Computed values

A hydrogen–tin defect pair (H(i)–Sn(Zn)) in ZnO (total magnetic moment 1 μB for q = +2 and 0 μB for q = +1) was studied in HSE06 (remark: one charge is never the lowest (negative U); the pair isn't bound at some charges; such values missed their lab check), where its Franck–Condon shift d_FC in charge state +2, from the geometry of charge state +1 equals 0.84 eV, its Huang–Rhys factor on the q = +2 potential energy surface, starting from the q = +1 structure equals 27, its effective harmonic phonon energy of the q = +2 potential energy curve in the +2/+1 configuration coordinate diagram equals 26 meV, its Franck–Condon shift d_FC in charge state +1, from the geometry of charge state +2 equals 0.88 eV, its Huang–Rhys factor on the q = +1 potential energy surface, starting from the q = +2 structure equals 27 and its effective harmonic phonon energy of the q = +1 potential energy curve in the +2/+1 configuration coordinate diagram equals 29 meV.

The gallium vacancy (V(Ga)) in GaP (total magnetic moment 3 μB for q = 0 and 2 μB for q = -1) was studied in r2SCAN (remark: the spin is unsure; such values missed their lab check), where its Franck–Condon shift d_FC in charge state 0, from the geometry of charge state -1 equals 0.18 eV, its Huang–Rhys factor on the q = 0 potential energy surface, starting from the q = -1 structure equals 11, its effective harmonic phonon energy of the q = 0 potential energy curve in the 0/-1 configuration coordinate diagram equals 15 meV, its Franck–Condon shift d_FC in charge state -1, from the geometry of charge state 0 equals 0.22 eV, its Huang–Rhys factor on the q = -1 potential energy surface, starting from the q = 0 structure equals 12 and its effective harmonic phonon energy of the q = -1 potential energy curve in the 0/-1 configuration coordinate diagram equals 18 meV.

A chromium atom occupying a gallium lattice site (Cr(Ga)) in GaSb (total magnetic moment 3 μB for q = 0 and 4 μB for q = -1) was studied in HISS (remark: may be a broken-symmetry spin state; from an extrapolated curve; such values missed their lab check), where its Franck–Condon shift d_FC in charge state 0, from the geometry of charge state -1 equals 0.09 eV and its Huang–Rhys factor on the q = 0 potential energy surface, starting from the q = -1 structure equals 11.

Within HISS, the yttrium vacancy (V(Y)) in C-type Y2O3 (6-fold O-coordinated Y site, mean distance 2.28 Å, total magnetic moment 0 μB for q = -1 and 1 μB for q = -2, metastable configuration for q = -2) (remark: one charge is never the lowest (negative U); a lower electronic state was found; from an extrapolated curve; such values missed their lab check) is found to have a Franck–Condon shift d_FC in charge state -2, from the geometry of charge state -1 of 5.10 eV.

An osmium atom occupying a germanium lattice site (Os(Ge)) in rutile GeO2 (P42/mnm) (total magnetic moment 2 μB for q = 0 and 1 μB for q = -1) was studied in HSE06 (remark: such values missed their lab check), where its Franck–Condon shift d_FC in charge state 0, from the geometry of charge state -1 equals 0.74 eV, its Huang–Rhys factor on the q = 0 potential energy surface, starting from the q = -1 structure equals 9.1, its effective harmonic phonon energy of the q = 0 potential energy curve in the 0/-1 configuration coordinate diagram equals 75 meV, its Franck–Condon shift d_FC in charge state -1, from the geometry of charge state 0 equals 0.72 eV, its Huang–Rhys factor on the q = -1 potential energy surface, starting from the q = 0 structure equals 8.9 and its effective harmonic phonon energy of the q = -1 potential energy curve in the 0/-1 configuration coordinate diagram equals 73 meV.

A native oxygen interstitial (O(i)) in ordered Hf0.5Zr0.5O2 (Pc) (total magnetic moment 0 μB for q = 0 and 1 μB for q = -1) was studied in HSE06 (remark: a lower electronic state was found; one charge is never the lowest (negative U); such values missed their lab check), where its Franck–Condon shift d_FC in charge state 0, from the geometry of charge state -1 equals 2.87 eV, its Huang–Rhys factor on the q = 0 potential energy surface, starting from the q = -1 structure equals 48, its effective harmonic phonon energy of the q = 0 potential energy curve in the 0/-1 configuration coordinate diagram equals 58 meV and its effective harmonic phonon energy of the q = -1 potential energy curve in the 0/-1 configuration coordinate diagram equals 42 meV.

A hydrogen–carbon defect pair (H(i)–C(O)) in α-Al2O3 (R-3c) (total magnetic moment 1 μB for q = 0 and 0 μB for q = -1) was studied in r2SCAN (remark: such values missed their lab check), where its Franck–Condon shift d_FC in charge state 0, from the geometry of charge state -1 equals 1.42 eV, its Huang–Rhys factor on the q = 0 potential energy surface, starting from the q = -1 structure equals 19, its effective harmonic phonon energy of the q = 0 potential energy curve in the 0/-1 configuration coordinate diagram equals 68 meV, its Franck–Condon shift d_FC in charge state -1, from the geometry of charge state 0 equals 1.60 eV, its Huang–Rhys factor on the q = -1 potential energy surface, starting from the q = 0 structure equals 20 and its effective harmonic phonon energy of the q = -1 potential energy curve in the 0/-1 configuration coordinate diagram equals 72 meV.

The zirconium vacancy (V(Zr)) in zircon (ZrSiO4) (total magnetic moment 2 μB for q = +2 and 1 μB for q = +1) was studied in HISS (remark: such values missed their lab check), where its Franck–Condon shift d_FC in charge state +2, from the geometry of charge state +1 equals 1.48 eV, its Huang–Rhys factor on the q = +2 potential energy surface, starting from the q = +1 structure equals 33, its effective harmonic phonon energy of the q = +2 potential energy curve in the +2/+1 configuration coordinate diagram equals 40 meV, its Franck–Condon shift d_FC in charge state +1, from the geometry of charge state +2 equals 1.60 eV, its Huang–Rhys factor on the q = +1 potential energy surface, starting from the q = +2 structure equals 32 and its effective harmonic phonon energy of the q = +1 potential energy curve in the +2/+1 configuration coordinate diagram equals 46 meV.

A vacancy–boron defect pair (V(Si)–B(C)) in 4H-SiC (hexagonal Si site plus cubic (k) C site, M(q = +3) = 0 μ_B, M(q = +2) = 1 μ_B) was studied in HSE06 (remark: it has rearranged away from the named sites; the spin is unsure; may be a broken-symmetry spin state; one charge is never the lowest (negative U); such values missed their lab check), where its Franck–Condon shift d_FC in charge state +3, from the geometry of charge state +2 equals 0.37 eV, its Huang–Rhys factor on the q = +3 potential energy surface, starting from the q = +2 structure equals 5.9, its effective harmonic phonon energy of the q = +3 potential energy curve in the +3/+2 configuration coordinate diagram equals 54 meV, its Franck–Condon shift d_FC in charge state +2, from the geometry of charge state +3 equals 0.32 eV, its Huang–Rhys factor on the q = +2 potential energy surface, starting from the q = +3 structure equals 5.3 and its effective harmonic phonon energy of the q = +2 potential energy curve in the +3/+2 configuration coordinate diagram equals 51 meV.

A nitrogen–titanium defect pair (N(i)–Ti(Hf)) in m-HfO2 (total magnetic moment 0 μB for q = +3 and 1 μB for q = +2, metastable configuration at q = +3) was studied in HSE06 (remark: such values missed their lab check), where its Franck–Condon shift d_FC in charge state +3, from the geometry of charge state +2 equals 1.35 eV, its Huang–Rhys factor on the q = +3 potential energy surface, starting from the q = +2 structure equals 31, its effective harmonic phonon energy of the q = +3 potential energy curve in the +3/+2 configuration coordinate diagram equals 39 meV, its Franck–Condon shift d_FC in charge state +2, from the geometry of charge state +3 equals 1.43 eV, its Huang–Rhys factor on the q = +2 potential energy surface, starting from the q = +3 structure equals 33 and its effective harmonic phonon energy of the q = +2 potential energy curve in the +3/+2 configuration coordinate diagram equals 38 meV.

Within r2SCAN, Ti on In's site in zinc-blende InP (F-43m) (net spin 0 μB at charge +1 and 1 μB at charge 0) (remark: such values missed their lab check) is found to have a Franck–Condon shift d_FC in charge state +1, from the geometry of charge state 0 of 0.14 eV, a Huang–Rhys factor on the q = +1 potential energy surface, starting from the q = 0 structure of 5.7, an effective harmonic phonon energy of the q = +1 potential energy curve in the +1/0 configuration coordinate diagram of 23 meV, a Franck–Condon shift d_FC in charge state 0, from the geometry of charge state +1 of 0.14 eV, a Huang–Rhys factor on the q = 0 potential energy surface, starting from the q = +1 structure of 5.6 and an effective harmonic phonon energy of the q = 0 potential energy curve in the +1/0 configuration coordinate diagram of 23 meV.

Within HSE06, a vacancy–boron defect pair (V(Si)–B(Si)) in zincblende Si0.5Ge0.5 (F-43m) (chemically ordered alloy, total spin moment of 1 μ_B in the -2 charge state and 0 μ_B in the -3 charge state) (remark: the spin is unsure; the same atoms are lower as another defect; the pair isn't bound at some charges; such values missed their lab check) is found to have a Franck–Condon shift d_FC in charge state -2, from the geometry of charge state -3 of 0.17 eV, a Huang–Rhys factor on the q = -2 potential energy surface, starting from the q = -3 structure of 15, an effective harmonic phonon energy of the q = -2 potential energy curve in the -2/-3 configuration coordinate diagram of 11 meV, a Franck–Condon shift d_FC in charge state -3, from the geometry of charge state -2 of 0.16 eV, a Huang–Rhys factor on the q = -3 potential energy surface, starting from the q = -2 structure of 15 and an effective harmonic phonon energy of the q = -3 potential energy curve in the -2/-3 configuration coordinate diagram of 10 meV.

Within HSE06, a bismuth atom occupying a lanthanum lattice site (Bi(La)) in hexagonal La2O3 (total magnetic moment 1 μB for q = -1 and 0 μB for q = -2) (remark: one charge is never the lowest (negative U); the same atoms are lower as another defect; such values missed their lab check) is found to have a Franck–Condon shift d_FC in charge state -1, from the geometry of charge state -2 of 1.12 eV, a Huang–Rhys factor on the q = -1 potential energy surface, starting from the q = -2 structure of 56, an effective harmonic phonon energy of the q = -1 potential energy curve in the -1/-2 configuration coordinate diagram of 16 meV, a Franck–Condon shift d_FC in charge state -2, from the geometry of charge state -1 of 1.20 eV, a Huang–Rhys factor on the q = -2 potential energy surface, starting from the q = -1 structure of 50 and an effective harmonic phonon energy of the q = -2 potential energy curve in the -1/-2 configuration coordinate diagram of 20 meV.

S on N's site next to interstitial H in wurtzite GaN (P63mc) (net spin 0 μB at charge +2 and 1 μB at charge +1) was studied in DD-r2SCAN (remark: one charge is never the lowest (negative U); the pair isn't bound at some charges; from an extrapolated curve; such values missed their lab check), where its Franck–Condon shift d_FC in charge state +1, from the geometry of charge state +2 equals 0.96 eV and its Huang–Rhys factor on the q = +1 potential energy surface, starting from the q = +2 structure equals 25.

A rhenium atom occupying a magnesium lattice site (Re(Mg)) in MgO (total magnetic moment 1 μB for q = 0 and 0 μB for q = -1) was studied in r2SCAN (remark: such values missed their lab check), where its Franck–Condon shift d_FC in charge state 0, from the geometry of charge state -1 equals 1.13 eV, its Huang–Rhys factor on the q = 0 potential energy surface, starting from the q = -1 structure equals 15, its effective harmonic phonon energy of the q = 0 potential energy curve in the 0/-1 configuration coordinate diagram equals 72 meV, its Franck–Condon shift d_FC in charge state -1, from the geometry of charge state 0 equals 1.17 eV, its Huang–Rhys factor on the q = -1 potential energy surface, starting from the q = 0 structure equals 15 and its effective harmonic phonon energy of the q = -1 potential energy curve in the 0/-1 configuration coordinate diagram equals 71 meV.

A silicon–antimony defect pair (Si(i)–Sb(Si)) in Si (total magnetic moment 0 μB for q = +3 and 1 μB for q = +2, metastable configuration at q = +2) was studied in HSE06 (remark: the pair isn't bound at some charges; such values missed their lab check), where its Franck–Condon shift d_FC in charge state +3, from the geometry of charge state +2 equals 0.32 eV, its Huang–Rhys factor on the q = +3 potential energy surface, starting from the q = +2 structure equals 17, its effective harmonic phonon energy of the q = +3 potential energy curve in the +3/+2 configuration coordinate diagram equals 20 meV, its Franck–Condon shift d_FC in charge state +2, from the geometry of charge state +3 equals 0.20 eV, its Huang–Rhys factor on the q = +2 potential energy surface, starting from the q = +3 structure equals 10 and its effective harmonic phonon energy of the q = +2 potential energy curve in the +3/+2 configuration coordinate diagram equals 20 meV.